We ran LAK on r²SCAN geometries on an H atom (neighbours Ga at 1.65 Å (which has 3 O), Ga at 1.79 Å (2 O); nearest O at 2.54 and 2.60 Å) at an O vacancy holding one H (charge -1; as H on metal; the missing O was bonded to 2 Ga and 1 Zn; nearest metals Ga at 1.4 Å, Zn at 1.8 Å, Ga at 2.2 Å, Ga at 3.1 Å and Ga at 3.2 Å) in a-GaZnO (Ga:Zn = 2:1) (remark: such values missed their lab check, which had only other elements; a learned potential made the glass; metals trap two of the electrons) and found that its NQCC C_Q for ²H is 0.061 MHz and its EFG asymmetry parameter η is 0.52.
We ran r²SCAN on HSE06 geometries on Mn on Ti's site in anatase TiO2 (space group I41/amd) (charge +1, spin 2, about Cs symmetry, nucleus: Mn with 6 O at 1.84 to 1.94 Å, part of the defect and with the most spin) (remark: not checked against measurements; a lower, rearranged state exists; a state with opposed spins is lower; the ground state is unsure) and found that its manganese-55 quadrupolar coupling constant is 7.34 MHz.
We ran GGA-PBEsol on the band of the rock of CH3 bonded to N (the 3rd highest in wavenumber of 3 such; 3 modes per cell) at the reacting site after the step O-Mo(NMe2)3* → O-MoH(NMe2)2* + MeN=CH2 (earlier: Mo(NMe2)4 binds at O-H and loses NMe2 as HNMe2) on α-cristobalite SiO$_2$(101) surface with 4.9 single silanol groups per nm² (1.6 nm² cell) (remark: such values missed their lab check in r2SCAN+rVV10; the product may have lower forms) and found that its intensity-weighted ⟨ν̃_harm⟩ is 1022 cm^-1.
We ran PBEsol ΔSCF on HSE06 geometries on an As atom (bonded to 1 Si at 2.42 Å, 1 Ga at 2.48 Å and 1 In at 2.67 Å; bonded to the added Si; 0.5 Å into the In0.5Ga0.5As from the interface) at a Ga dangling bond (backed by three As) with Si in place of the Ga (charge +1; spin moment 1 μB; 1.0 Å into the In0.5Ga0.5As from the interface) in a stack of Al$_2$O$_3$ on (110)-oriented In$_{0.5}$Ga$_{0.5}$As (remark: atoms' shifts narrowly missed their lab check; one small model of the interface; the alloy is an ordered stand-in; the mean of any spin-split line) and found that its ΔE$_B$(As 3d) with respect to the mean E$_B$ inside the In$_{0.5}$Ga$_{0.5}$As without the defect is 0.26 eV.
When an O atom (bonded to 3 Ga; 3.32 Å from the defect) at interstitial H (charge -1; as H on metal; nearest metals Ga at 1.6 Å, In at 2.3 Å, Ga at 3.0 Å, In at 3.1 Å and Ga at 3.2 Å) in amorphous In-Ga oxide (In:Ga = 1:5) is calculated with LAK on r²SCAN geometries (remark: such values missed their lab check; a learned potential made the glass; usually not the lowest form at this charge), the ¹⁷O quadrupole coupling constant (C_Q) is 4.33 MHz.
When interstitial Co in MgAl2O4 spinel (space group Fd-3m) is calculated with r²SCAN, the Q$_{Bader}$(Co), q = +4 is 1.62 e, the Q$_{Bader}$(Co), q = +3 is 1.39 e, the Q$_{Bader}$(Co), q = +2 is 1.25 e, the Q$_{Bader}$(Co), q = +1 is 0.67 e, the Q$_{Bader}$(Co), q = 0 is -0.16 e and the Q$_{Bader}$(Co), q = -1 is -0.76 e.
We ran r²SCAN on tungsten carbide (space group P$\bar{6}$m2) (WC-type structure, under a constant hydrostatic tension of 2 GPa, in tension along [2-1-10], other stresses relaxed, stress and strain counted from the hydrostatic state) and found that its enthalpy per atom at 30% tensile strain relative to zero strain is 907.9 meV/atom.
We ran r²SCAN on N on P's site next to a vacancy of Ga in zinc-blende GaP (space group F-43m) (charge -3, C3v symmetry, local vibrational mode: the 2nd highest of 2, in a phonon gap) and found that its fraction of the mode's kinetic energy localized on the defect's N atom is 0.29, its kinetic energy fraction of the mode localised on the largest contributor of the 3 Ga neighbours at 1.92 Å from the defect N is 0.07, its fraction of the mode's kinetic energy on a Ga atom 1.92 Å from the defect's N atom (2nd largest fraction among 3 such atoms) is 0.07, its 3rd highest kinetic energy distribution (KED) fraction among the 3 gallium atoms 1.92 Å from the defect's nitrogen is 0.07 and its displacement angle θ relative to ⟨111⟩ (defect N) is 0 °.